DFT results

MoP (P-6m2), dissolved Re, rich limits set by the pure elements or spontaneous vacancies, ignoring other compounds by optB86b-vdW on r²SCAN geometries (remark: not checked against measurements) => equilibrium activation energy of diffusion as an interstitial, from its most stable site (Mo-rich) 7.19 eV, equilibrium activation energy of diffusion as an interstitial, from its most stable site (P-rich) 8.56 eV
hafnium carbide (Fm-3m, #225), Ge solute, element-rich limits at μ_i = μ_i(pure element) or where a vacancy formation energy reaches zero, other compounds neglected by r2SCAN meta-GGA (remark: not checked against measurements) => equilibrium activation energy of diffusion as an interstitial, from its most stable site (Hf-rich) 7.67 eV, equilibrium activation energy of diffusion as an interstitial, from its most stable site (C-rich) 6.22 eV
rhodium silicide (Pnma, #62), Fe solute, element-rich limits at μ_i = μ_i(pure element) or where a vacancy formation energy reaches zero, other compounds neglected by r2SCAN meta-GGA (remark: not checked against measurements) => equilibrium activation energy of diffusion as an interstitial, from its most stable site (Rh-rich) 2.73 eV, equilibrium activation energy of diffusion as an interstitial, from its most stable site (Si-rich) 3.88 eV
iridium oxide (P42/mnm, #136), Sn solute, element-rich limits at μ_i = μ_i(pure element) or where a vacancy formation energy reaches zero, other compounds neglected by optB86b-vdW on r²SCAN geometries (remark: not checked against measurements) => equilibrium activation energy of diffusion as an interstitial, from its most stable site (Ir-rich) 7.20 eV, equilibrium activation energy of diffusion as an interstitial, from its most stable site (O-rich) 10.03 eV